compound, system, functional, remark, result
non-crystalline Ga-Zn oxide of metal composition Ga:Zn = 1:1, "O atom (bonded to 2 Ga and 1 Zn; 2.84 Å from the defect) at an O vacancy (charge +2; the missing O was bonded to 2 Ga and 1 Zn; nearest metals Zn at 2.7 Å, Ga at 2.7 Å, Ga at 3.1 Å, Zn at 3.7 Å and Ga at 3.8 Å)", HSE06 on r²SCAN geometries, such values missed their lab check; a learned potential made the glass, ¹⁷O QCC (C_Q) 5.21 MHz
a-In–Ga–Zn–O with cation ratio In:Ga:Zn = 2:3:1, "O atom (bonded to 1 In, 1 Ga and 2 Zn; 3.18 Å from the defect) at an O vacancy (charge 0; the missing O was bonded to 1 In, 1 Ga and 1 Zn; nearest metals Ga at 1.4 Å, Zn at 2.0 Å, In at 2.0 Å, In at 3.3 Å and Zn at 3.4 Å)", HSE06 on r²SCAN geometries, such values missed their lab check; a learned potential made the glass, ¹⁷O QCC (C_Q) -2.88 MHz
non-crystalline In-Zn oxide of metal composition In:Zn = 1:2, "O atom (bonded to 1 In and 3 Zn; 3.14 Å from the defect) at an O vacancy (charge 0; the missing O was bonded to 2 In and 2 Zn; nearest metals In at 1.5 Å, Zn at 1.9 Å, In at 2.6 Å, Zn at 3.0 Å and Zn at 3.0 Å)", HSE06 on r²SCAN geometries, such values missed their lab check; a learned potential made the glass, ¹⁷O QCC (C_Q) -2.09 MHz
a-In–Ga–Zn–O with cation ratio In:Ga:Zn = 1:1:4, "O atom (bonded to 2 In and 2 Zn; 3.60 Å from the defect) at an O vacancy (charge +2; the missing O was bonded to 1 In and 3 Zn; nearest metals Zn at 1.9 Å, Zn at 2.1 Å, In at 2.2 Å, Zn at 2.5 Å and Zn at 3.6 Å)", HSE06 on r²SCAN geometries, "such values missed their lab check; a learned potential made the glass; the sign means little, as η is near 1", ¹⁷O QCC (C_Q) 1.97 MHz
am-In2O3, "O atom (bonded to 3 In; 3.97 Å from the defect) at interstitial H (charge -1; as H on metal; nearest metals In at 1.8 Å, In at 2.0 Å, In at 3.1 Å, In at 3.4 Å and In at 3.4 Å)", LAK on r²SCAN geometries, such values missed their lab check; a learned potential made the glass; usually not the lowest form at this charge; includes a lasting rearrangement of the glass, ¹⁷O QCC (C_Q) 2.35 MHz
a-InGaZnO4 obtained at a quenching rate of 270 K ps⁻¹, "O atom (bonded to 2 Ga and 2 Zn at 1.99 to 2.19 Å), quenched, defect-free, sample ID 6", r²SCAN with semicore states, such values missed their lab check; a learned potential made the glass, ¹⁷O QCC (C_Q) 2.39 MHz
a-In–Ga–Zn–O with cation ratio In:Ga:Zn = 4:1:1, "O atom (bonded to 2 In, 1 Ga and 1 Zn at 2.00 to 2.28 Å), quenched, defect-free, sample ID 4", r²SCAN, "such values missed their lab check; a learned potential made the glass; the sign means little, as η is near 1", ¹⁷O QCC (C_Q) -4.26 MHz; asymmetry parameter η of the electric field gradient tensor 0.90
non-crystalline In-Ga oxide of metal composition In:Ga = 2:1, "O atom (bonded to 2 In and 2 Ga; 2.65 Å from the defect) at an O vacancy (charge +2; the missing O was bonded to 2 In and 1 Ga; nearest metals Ga at 1.8 Å, In at 2.5 Å, In at 2.6 Å, In at 2.9 Å and In at 3.4 Å)", r²SCAN, such values missed their lab check; a learned potential made the glass; includes a lasting rearrangement of the glass, ¹⁷O QCC (C_Q) 4.02 MHz; asymmetry parameter η of the electric field gradient tensor 0.40
non-crystalline Ga-Zn oxide of metal composition Ga:Zn = 1:2, "O atom (bonded to 1 Ga and 3 Zn at 1.86 to 2.16 Å), quenched, defect-free, sample ID 2", LAK on r²SCAN geometries, such values missed their lab check; a learned potential made the glass, ¹⁷O QCC (C_Q) 1.87 MHz
non-crystalline Ga-Zn oxide of metal composition Ga:Zn = 5:1, "O atom (bonded to 3 Ga; 3.80 Å from the defect) at interstitial H (charge -1; as H on metal; nearest metals Ga at 1.7 Å, Ga at 2.0 Å, Ga at 2.2 Å, Ga at 2.7 Å and Ga at 2.9 Å)", r²SCAN, such values missed their lab check; a learned potential made the glass; usually not the lowest form at this charge, ¹⁷O QCC (C_Q) 5.67 MHz; asymmetry parameter η of the electric field gradient tensor 0.27
a-In–Ga–Zn–O with cation ratio In:Ga:Zn = 5:1:6, "O atom (bonded to 2 In and 2 Zn; 3.57 Å from the defect) at interstitial H (charge -1; as H on metal; nearest metals Ga at 1.6 Å, Ga at 2.4 Å, Zn at 2.4 Å, Zn at 2.9 Å and In at 3.2 Å)", r²SCAN, such values missed their lab check; a learned potential made the glass; usually not the lowest form at this charge, ¹⁷O QCC (C_Q) -2.97 MHz; asymmetry parameter η of the electric field gradient tensor 0.19
a-In–Ga–Zn–O with cation ratio In:Ga:Zn = 3:1:2, "O atom (bonded to 2 In and 2 Zn at 1.98 to 2.18 Å), quenched, defect-free, sample ID 2", LAK on r²SCAN geometries, such values missed their lab check; a learned potential made the glass, ¹⁷O QCC (C_Q) 2.41 MHz
non-crystalline In-Zn oxide of metal composition In:Zn = 5:1, "O atom (bonded to 4 In; 3.97 Å from the defect) (the lower in coupling of 2 such) at an O vacancy (charge +2; the missing O was bonded to 4 In; nearest metals In at 2.1 Å, In at 2.2 Å, In at 2.3 Å, In at 2.3 Å and In at 3.4 Å)", r²SCAN, such values missed their lab check; a learned potential made the glass; includes a lasting rearrangement of the glass, ¹⁷O QCC (C_Q) -1.03 MHz; asymmetry parameter η of the electric field gradient tensor 0.39
a-In–Ga–Zn–O with cation ratio In:Ga:Zn = 1:3:2, "O atom (bonded to 1 Ga and 2 Zn; 1.61 Å from the defect) at interstitial H (charge -1; as a hydroxyl; nearest metals Ga at 2.4 Å, Zn at 2.5 Å, Zn at 2.5 Å, Zn at 2.7 Å and Ga at 2.7 Å)", r²SCAN, "such values missed their lab check; a learned potential made the glass; metals trap two of the electrons, and in HSE06 such forms are almost never as stable as charge +1; includes a lasting rearrangement of the glass", ¹⁷O QCC (C_Q) 3.13 MHz; asymmetry parameter η of the electric field gradient tensor 0.61
non-crystalline Ga-Zn oxide of metal composition Ga:Zn = 2:1, "O atom (bonded to 2 Ga and 2 Zn; 3.08 Å from the defect) at an O vacancy holding one H (charge +1; as H on metal; the missing O was bonded to 3 Ga; nearest metals Ga at 1.9 Å, Ga at 2.4 Å, Ga at 2.6 Å, Ga at 3.0 Å and Zn at 3.3 Å)", r²SCAN, such values missed their lab check; a learned potential made the glass; includes a lasting rearrangement of the glass, ¹⁷O QCC (C_Q) -3.30 MHz; asymmetry parameter η of the electric field gradient tensor 0.33
a-In–Ga–Zn–O with cation ratio In:Ga:Zn = 3:2:1, "O atom (bonded to 2 Ga and 1 Zn; 3.27 Å from the defect) at an O vacancy (charge 0; the missing O was bonded to 2 In, 1 Ga and 1 Zn; nearest metals Zn at 1.7 Å, Ga at 1.7 Å, In at 2.6 Å, In at 3.0 Å and In at 3.7 Å)", HSE06 on r²SCAN geometries, such values missed their lab check; a learned potential made the glass, ¹⁷O QCC (C_Q) 4.62 MHz
a-In–Ga–Zn–O with cation ratio In:Ga:Zn = 1:3:6, "O atom (bonded to 1 In and 2 Zn; 2.76 Å from the defect) at interstitial H (charge +1; as a hydroxyl; nearest metals Ga at 2.3 Å, Zn at 2.5 Å, In at 2.6 Å, In at 2.9 Å and Ga at 2.9 Å)", r²SCAN, such values missed their lab check; a learned potential made the glass, ¹⁷O QCC (C_Q) 5.57 MHz; asymmetry parameter η of the electric field gradient tensor 0.43
a-In–Ga–Zn–O with cation ratio In:Ga:Zn = 10:1:1, "O atom (bonded to 2 Ga and 1 Zn; 2.87 Å from the defect) at interstitial H (charge +1; as a hydroxyl; nearest metals Zn at 2.4 Å, In at 2.6 Å, Ga at 2.6 Å, In at 2.7 Å and In at 2.8 Å)", LAK on r²SCAN geometries, such values missed their lab check; a learned potential made the glass, ¹⁷O QCC (C_Q) 4.13 MHz
a-In–Ga–Zn–O with cation ratio In:Ga:Zn = 1:1:2, "O atom (of a hydroxyl; neighbours Zn at 2.03 Å (which has 5 O), Zn at 2.07 Å (4 O), In at 2.48 Å (6 O); H at 0.970 Å; 0.97 Å from the defect) at interstitial H (charge -1; as a hydroxyl; nearest metals Zn at 2.4 Å, Zn at 2.5 Å, Zn at 2.6 Å, In at 2.8 Å and Zn at 3.1 Å)", r²SCAN, "such values missed their lab check; a learned potential made the glass; it may ionize in a larger cell; metals trap two of the electrons, and in HSE06 such forms are almost never as stable as charge +1", ¹⁷O QCC (C_Q) -6.35 MHz; asymmetry parameter η of the electric field gradient tensor 0.37
a-In–Ga–Zn–O with cation ratio In:Ga:Zn = 4:2:3, "O atom (bonded to 1 In and 3 Zn; 3.72 Å from the defect) at interstitial H (charge -1; as H on metal; nearest metals In at 1.8 Å, Zn at 2.3 Å, In at 2.8 Å, Zn at 3.0 Å and Zn at 3.1 Å)", r²SCAN, such values missed their lab check; a learned potential made the glass; usually not the lowest form at this charge, ¹⁷O QCC (C_Q) -3.53 MHz; asymmetry parameter η of the electric field gradient tensor 0.34
a-In–Ga–Zn–O with cation ratio In:Ga:Zn = 2:1:1, "O atom (bonded to 3 In and 1 Zn; 2.62 Å from the defect) at an O vacancy holding two H (charge 0; as two H on metals; the missing O was bonded to 3 In and 1 Zn; nearest metals In at 2.0 Å, In at 2.2 Å, In at 2.3 Å, Zn at 3.1 Å and Ga at 3.6 Å)", r²SCAN, such values missed their lab check; a learned potential made the glass, ¹⁷O QCC (C_Q) -2.50 MHz; asymmetry parameter η of the electric field gradient tensor 0.44
amorphous In-Ga-Zn oxide (In:Ga:Zn = 3:1:1), "O atom (bonded to 2 In and 1 Zn; to 3 In and 1 Zn without the defect; 3.61 Å from the defect) at interstitial H (charge +1; as a hydroxyl; nearest metals In at 2.6 Å, In at 2.7 Å, Zn at 2.9 Å, In at 2.9 Å and In at 3.1 Å)", r²SCAN, such values missed their lab check; a learned potential made the glass, ¹⁷O QCC (C_Q) 2.71 MHz; asymmetry parameter η of the electric field gradient tensor 0.39
non-crystalline In-Zn oxide of metal composition In:Zn = 1:1, "O atom (bonded to 3 In and 1 Zn; 3.45 Å from the defect) at an O vacancy holding one H (charge +1; as H on metal; the missing O was bonded to 4 In; nearest metals In at 2.1 Å, In at 2.2 Å, In at 2.8 Å, Zn at 3.2 Å and In at 3.2 Å)", HSE06 on r²SCAN geometries, such values missed their lab check; a learned potential made the glass; includes a lasting rearrangement of the glass, ¹⁷O QCC (C_Q) 4.21 MHz
a-In–Ga–Zn–O with cation ratio In:Ga:Zn = 2:1:2, "O atom (bonded to 2 In, 1 Ga and 1 Zn; 3.56 Å from the defect) at interstitial H (charge -1; as a hydroxyl; nearest metals Zn at 2.5 Å, In at 2.7 Å, Ga at 2.7 Å, Ga at 2.9 Å and Ga at 3.0 Å)", LAK on r²SCAN geometries, "such values missed their lab check; a learned potential made the glass; it may ionize in a larger cell; metals trap two of the electrons, and in HSE06 such forms are almost never as stable as charge +1; includes a lasting rearrangement of the glass", ¹⁷O QCC (C_Q) 2.40 MHz
amorphous In-Ga oxide (In:Ga = 3:1), "O atom (of a hydroxyl; neighbours In at 2.20 Å (which has 6 O), In at 2.27 Å (6 O), In at 2.37 Å (5 O); H at 0.977 Å; 0.98 Å from the defect) at interstitial H (charge +1; as a hydroxyl; nearest metals In at 2.5 Å, In at 2.7 Å, In at 2.7 Å, In at 2.9 Å and In at 3.2 Å)", LAK on r²SCAN geometries, such values missed their lab check; a learned potential made the glass, ¹⁷O QCC (C_Q) -6.10 MHz; asymmetry parameter η of the electric field gradient tensor 0.47
a-In–Ga–Zn–O with cation ratio In:Ga:Zn = 2:2:1, "O atom (of a hydroxyl; neighbours Zn at 1.98 Å (which has 4 O), In at 2.16 Å (5 O); H at 0.983 Å; 0.98 Å from the defect) at interstitial H (charge -1; as a hydroxyl; nearest metals In at 2.5 Å, Zn at 2.5 Å, In at 2.9 Å, Zn at 3.0 Å and In at 3.2 Å)", LAK on r²SCAN geometries, "such values missed their lab check; a learned potential made the glass; metals trap two of the electrons, and in HSE06 such forms are almost never as stable as charge +1; includes a lasting rearrangement of the glass", ¹⁷O QCC (C_Q) 5.35 MHz; asymmetry parameter η of the electric field gradient tensor 0.85
a-In–Ga–Zn–O with cation ratio In:Ga:Zn = 5:1:3, "O atom (bonded to 2 In and 2 Zn at 1.92 to 2.61 Å), quenched, defect-free, sample ID 3", r²SCAN with semicore states, such values missed their lab check; a learned potential made the glass, ¹⁷O QCC (C_Q) 1.96 MHz
amorphous In-Ga oxide (In:Ga = 1:2), "O atom (bonded to 2 In and 1 Ga; to 2 In and 2 Ga without the defect; 3.84 Å from the defect) at an O vacancy holding two H (charge +2; as one H on metal and a hydroxyl; the missing O was bonded to 1 In and 2 Ga; nearest metals Ga at 1.8 Å, In at 2.1 Å, Ga at 2.2 Å, In at 3.3 Å and Ga at 3.6 Å)", HSE06 on r²SCAN geometries, such values missed their lab check; a learned potential made the glass; the structure isn't a minimum in HSE06, ¹⁷O QCC (C_Q) 6.53 MHz
non-crystalline In-Ga oxide of metal composition In:Ga = 1:5, "O atom (bonded to 1 In and 2 Ga at 1.82 to 2.16 Å), quenched, defect-free, sample ID 2", r²SCAN with semicore states, such values missed their lab check; a learned potential made the glass, ¹⁷O QCC (C_Q) 6.06 MHz
non-crystalline In-Zn oxide of metal composition In:Zn = 1:3, "O atom (bonded to 1 In and 3 Zn; 3.40 Å from the defect) at an O vacancy (charge +2; the missing O was bonded to 2 In and 2 Zn; nearest metals In at 2.2 Å, Zn at 2.5 Å, Zn at 2.5 Å, In at 2.7 Å and In at 3.2 Å)", r²SCAN, such values missed their lab check; a learned potential made the glass, ¹⁷O QCC (C_Q) 4.06 MHz; asymmetry parameter η of the electric field gradient tensor 0.87